Simulation summary

1. amorphous InGaZnO4 (cooled at 3 K/ps), In atom (bonded to 5 O; 3.41 Å from the defect) at an O vacancy holding two H (charge 0; as two H on metals; the missing O was bonded to 3 Ga; nearest metals Ga at 1.6 Å, Ga at 2.1 Å, Ga at 2.8 Å, Ga at 2.9 Å and Zn at 3.3 Å): r2SCAN (remark: such values missed their lab check, which had only other elements; a learned potential made the glass; includes a lasting rearrangement of the glass) ¹¹⁵In NQCC (C_Q) -239 MHz, electric field gradient asymmetry parameter 0.34